First-principles data

Calculations on Ba2Mg3H10 [C2/m, monoclinic] with an independent-particle absorption spectrum (r2SCAN, shifted to HSE06's gap) yield a calculated offset of the absorption edge above Eg of 0.47 eV, an optical birefringence at 589 nm of 0.018 and a 589 nm refractive index of 2.03.

With an independent-particle absorption spectrum (r2SCAN, shifted to HSE06's gap), we obtain for Ba3Sc2F12 [P4/mbm, tetragonal] (gap: HSE06, wavelength: 589, thickness: 500) a calculated offset of the absorption edge above Eg of 0.15 eV, a 589 nm refractive index of 1.56 and an optical birefringence at 589 nm of 0.008.

With an independent-particle absorption spectrum (r2SCAN, shifted to HSE06's gap), we obtain for ordered Sb2Te1.5Se1.5 [Pmc2_1, orthorhombic] a calculated offset of the absorption edge above Eg of 0.32 eV, an optical birefringence at 589 nm of 1.493 and a 589 nm refractive index of 5.78.

In experiments on La2O3 (P-3m1), the refractive index is 2.03 (at 589 nm, only one index listed). With an independent-particle absorption spectrum (r2SCAN, shifted to HSE06's gap), we obtain for A-type La2O3 a calculated offset of the absorption edge above Eg of 0.36 eV, an optical birefringence at 589 nm of 0.026 and a 589 nm refractive index of 2.08.

Calculations on LiMgBN2 [I-4m2, tetragonal] (gap: own, wavelength: 589, thickness: 500) with DFT-r2SCAN yield a calculated offset of the absorption edge above Eg of 1.05 eV, a calculated Kane energy parameter of the lowest vertical band-to-band transition of 0.02 eV, a 589 nm refractive index of 1.77 and an optical birefringence at 589 nm of 0.262.

Calculations on double perovskite Sr2MgWO6 [I4/m, tetragonal] (gap: own, wavelength: 532, thickness: 500) with an independent-particle absorption spectrum (r2SCAN, shifted to HSE06's gap) yield a calculated offset of the absorption edge above Eg of 0.24 eV, a 532 nm refractive index of 2.10 and an optical birefringence at 532 nm of 0.008.

Calculations on Li5AsS4Br2 [Amm2, orthorhombic] with an independent-particle absorption spectrum (r2SCAN, shifted to HSE06's gap) yield a calculated offset of the absorption edge above Eg of 0.33 eV, an optical birefringence at 589 nm of 0.070 and a 589 nm refractive index of 2.10.

With an independent-particle absorption spectrum (r2SCAN, shifted to HSE06's gap), we obtain for CaHf(BO3)2 [R-3, rhombohedral] (gap: HSE06, wavelength: 589, thickness: 500) a calculated offset of the absorption edge above Eg of 0.06 eV, a 589 nm refractive index of 1.77 and an optical birefringence at 589 nm of 0.069.

With an independent-particle absorption spectrum (r2SCAN, shifted to HSE06's gap), we obtain for ordered InTe0.5S0.5 [P3m1, trigonal] a calculated offset of the absorption edge above Eg of 0.89 eV, an optical birefringence at 589 nm of 0.124 and a 589 nm refractive index of 3.60.

Calculations on SiPN3 [P2_1, monoclinic] (gap: HSE06, wavelength: 589, thickness: 500) with an independent-particle absorption spectrum (r2SCAN, shifted to HSE06's gap) yield a calculated offset of the absorption edge above Eg of 0.11 eV, a 589 nm refractive index of 1.97 and an optical birefringence at 589 nm of 0.107.

Calculations on Zn3In2O6 [P1, triclinic] with an independent-particle absorption spectrum (r2SCAN, shifted to HSE06's gap) yield a calculated offset of the absorption edge above Eg of 0.04 eV, an optical birefringence at 589 nm of 0.036 and a 589 nm refractive index of 2.06.

Calculations on Sr(IO3)2·H2O [P21/c] (gap: own, wavelength: 589, thickness: 500) with DFT-r2SCAN yield a calculated offset of the absorption edge above Eg of 0.03 eV, a calculated Kane energy parameter of the lowest vertical band-to-band transition of 0.26 eV, a 589 nm refractive index of 1.78 and an optical birefringence at 589 nm of 0.070.